First-principles data

Within GGA-PBEsol, Ga4AlB3Sb8 (space group Pmm2) is found to have an average volume per atom of 24 Å³ per atom.